{"formula": "gaseous MoCl2(NCMe)", "case": "name: (acetonitrile)dichloromolybdenum", "xc": "binary-encounter-Bethe (BEB) theory on G0W0 levels//ωB97X-D3(BJ)", "remark": "not checked against measurements", "electron-impact ionization rate coefficient (Maxwellian electrons, kT = 2 eV) [m³/s]": 5.4e-16, "electron-impact ionization rate coefficient (Maxwellian electrons, kT = 3 eV) [m³/s]": 4.2e-15, "electron-impact ionization rate coefficient (Maxwellian electrons, kT = 5 eV) [m³/s]": 2.7e-14, "electron-impact ionization rate coefficient (Maxwellian electrons, kT = 10 eV) [m³/s]": 1.4e-13}
{"formula": "amorphous oxide with a metal composition of In:Ga:Zn = 3:2:1", "case": "In atom (bonded to 6 O and 1 H; to 6 O without the defect; 2.43 Å from the defect) at an O vacancy holding two H (charge 0; as two H on metals; the missing O was bonded to 2 In and 1 Ga; nearest metals Ga at 2.0 Å, In at 2.0 Å, In at 2.2 Å, Ga at 3.2 Å and Ga at 3.4 Å)", "xc": "HSE06 on r2SCAN geometries", "remark": "such values missed their lab check, which had only other elements; a learned potential made the glass", "quadrupole coupling C_Q of ¹¹⁵In [MHz]": -289}
{"formula": "V-doped 2H-WS₂ (P63/mmc) with 3.12% of W sites substituted (5.7×10²⁰ cm⁻³)", "case": "bulk layered structure, periodically repeated neutral impurities, r2SCAN+rVV10 lattice of the pure host, spin-orbit coupling not included", "xc": "r2SCAN on r2SCAN+rVV10 geometries", "remark": "not checked against measurements", "Fermi level below the valence band edge [eV]": 0.319, "Fermi level below the conduction band edge [eV]": 1.426}
{"formula": "clean Ru(0001) surface", "case": "band of the C-H stretch of CH3 bonded to Ru and Si (the higher in wavenumber of 2 such; 2 modes per cell) at the reacting site before the step SiMe3* → SiMe2* + Me* (earlier: SiMe3(NMe2) dissociates at its bond to NMe2), cell area 1.0 nm²", "xc": "rev-vdW-DF2", "mean length of the stretching bonds [Å]": 1.103}
{"formula": "rhombohedral BaTiO₃", "sg": "#160", "case": "Y_{Ba}", "xc": "HSE06", "remark": "not converged with the cell's size; this method missed its lab check on levels", "zero phonon line (hole capture at charge 0) [eV]": 3.57, "relaxation energy (hole capture at charge 0) [eV]": 0.97, "mean phonon energy (hole capture at charge 0) [meV]": 80, "lower bound on the Huang Rhys factor (hole capture at charge 0)": 12.2, "classical barrier to nonradiative capture (hole capture at charge 0) [eV]": 1.74, "emission peak if radiative (hole capture at charge 0) [eV]": 2.60}
{"formula": "amorphous In-Zn-O with In:Zn = 2:1", "case": "Zn atom (bonded to 4 O; 3.49 Å from the defect) at interstitial H (charge +1; as a hydroxyl; nearest metals Zn at 2.4 Å, In at 2.6 Å, In at 2.8 Å, In at 2.8 Å and In at 3.4 Å)", "xc": "HSE06 on r2SCAN geometries", "remark": "such values missed their lab check; a learned potential made the glass; includes a lasting rearrangement of the glass", "quadrupole coupling C_Q of ⁶⁷Zn [MHz]": 25.4}
{"formula": "reaction Ti(N(CH₃)₂)4(g) + SiH₂Cl₂(g) → Ti(N(CH₃)₂)3(SiHCl₂)(g) + HN(CH₃)₂(g)", "xc": "transition-state theory with Eckart tunneling on ωB97M-V//ωB97X-D3(BJ)", "remark": "not checked against measurements; part of the path wasn't followed, so the barrier may be higher", "log10 of the reaction probability per collision (100 °C, high-pressure limit)": -16.1, "log10 of the reaction probability per collision (200 °C, high-pressure limit)": -14.1, "log10 of the reaction probability per collision (300 °C, high-pressure limit)": -12.7, "log10 of the reaction probability per collision (400 °C, high-pressure limit)": -11.7}
{"formula": "atomic oxygen (one atom) on freestanding 1L 1H-WSe₂ with one vacancy in the top Se sublayer", "case": "at the top of the permeation barrier", "xc": "r2SCAN+rVV10", "remark": "the highest hop lies on one face, not in the crossing; within the noise", "harmonic wavenumber of the guest with the sheet held still (2nd highest mode) [cm-1]": 76}
{"formula": "amorphous In-Ga oxide (In:Ga = 1:2)", "case": "H atom (neighbours Ga at 1.58 Å (which has 3 O), In at 2.36 Å (5 O); nearest O at 2.75 and 2.77 Å) at an O vacancy holding one H (charge -1; as H on metal; the missing O was bonded to 2 In and 1 Ga; nearest metals Ga at 1.6 Å, In at 2.4 Å, In at 2.5 Å, Ga at 3.2 Å and Ga at 3.4 Å)", "xc": "HSE06 on r2SCAN geometries", "remark": "such values missed their lab check, which had only other elements; a learned potential made the glass; metals trap two of the electrons, and in HSE06 such forms are almost never as stable as charge +1; includes a lasting rearrangement of the glass", "quadrupole coupling C_Q of ²H [MHz]": 0.079, "field-gradient asymmetry η": 0.12}
{"formula": "cubic Y₂O₃", "case": "N_{O}-N_{O} complex, charge +1, spin 1/2, about C2 symmetry, nucleus: O with 4 Y at 2.21 to 2.34 Å, 3.07 Å from the atom with the most spin, mean of 2 alike", "xc": "HSE06", "isotropic ¹⁷O hyperfine coupling a [MHz]": 0.60, "axial ¹⁷O hyperfine coupling b (A∥ = a + 2b) [MHz]": -0.19, "quadrupole coupling eQVzz/h of ¹⁷O [MHz]": 0.56, "field-gradient asymmetry η": 0.63, "net spin on the atom (in its Voronoi cell) [electrons]": -0.001, "net p spin on the atom (in its PAW sphere) [electrons]": -0.001}
{"formula": "ordered Hf₀.₅Zr₀.₅O₂", "sg": "#7", "case": "Sc_{Hf}-Al_{Hf} complex, polar orthorhombic phase, Hf and Zr in alternate (001) planes, charge -1, spin 1/2, about C1 symmetry, nucleus: Zr with 7 O at 2.02 to 2.33 Å, 2.33 Å from the atom with the most spin", "xc": "DD-PBE0 on HSE06 geometries", "remark": "this charge is never the stable one; the isotropic part lacks core polarization", "axial ⁹¹Zr hyperfine coupling b (A∥ = a + 2b) [MHz]": -0.47}
{"formula": "4H-SiC", "sg": "#186", "case": "Fe_{Si}, polytype 4H, Si h-site, defect charge +2, spin 2S = 2, no carrier-phonon scattering, N_def = 1×10²⁰ cm⁻³, orientational average", "xc": "PBEsol (partly with r2SCAN force constants) + T-matrix and Boltzmann transport", "remark": "the same calculation in r2SCAN missed its lab check on dopants that give free carriers; leaves out scattering by the defect's spin or reorientation; from a small supercell, whose images affect the defect strongly; sensitive to a small gap between the defect's levels", "lattice thermal conductivity at 300 K (with only the defect's mass change) [W/(m K)]": 277}
{"formula": "zinc-blende Si₀.₅Ge₀.₅", "sg": "#216", "case": "Ga_{Si}-Ga_{Si} complex, an ordered alloy, charge -1, spin 1/2, about C2v symmetry, nucleus: Si with 4 Ge at 2.37 to 2.41 Å, 2.37 Å from the atom with the most spin, mean of 2 alike", "xc": "HSE06", "remark": "the cell is far too small for this state", "net spin on the atom (in its Voronoi cell) [electrons]": 0.006, "net s spin on the atom (in its PAW sphere) [electrons]": -0.001, "net p spin on the atom (in its PAW sphere) [electrons]": 0.001, "net d spin on the atom (in its PAW sphere) [electrons]": 0.002}
{"formula": "amorphous In-Ga-O with In:Ga = 2:1", "case": "O atom (neighbours Ga at 1.97 Å (which has 4 O), Ga at 2.10 Å (5 O), In at 2.12 Å (6 O), In at 2.23 Å (7 O); 1.89 Å from the defect) at an O vacancy (charge +2; the missing O was bonded to 2 In and 1 Ga; nearest metals Ga at 2.0 Å, In at 2.3 Å, In at 2.5 Å, Ga at 2.7 Å and In at 3.0 Å)", "xc": "LAK on r2SCAN geometries", "remark": "such values missed their lab check; a learned potential made the glass", "quadrupole coupling C_Q of ¹⁷O [MHz]": 1.65, "field-gradient asymmetry η": 0.80}
{"formula": "the gas-phase dissociative ionization e⁻ + GeMe3(dmp) → GeMe2(dmp) + CH3⁺ + 2 e⁻", "case": "dmp: 3-dimethylaminopropyl", "xc": "r2SCAN-D4//ωB97X-D3(BJ)", "remark": "not checked against measurements", "thermochemical threshold energy at 0 K [eV]": 13.25}
{"formula": "SnSSe-on-HfSe₂ bilayer, with the SnSSe layer ordered S-Sn-Se upward, going from AbC AcB to AbC BaC stacking by sliding", "case": "stacking order: bottom → top, anions: uppercase, in-plane lattices: strained to match", "xc": "optB86b-vdW", "remark": "not checked against measurements", "lattice constant [Å]": 3.739}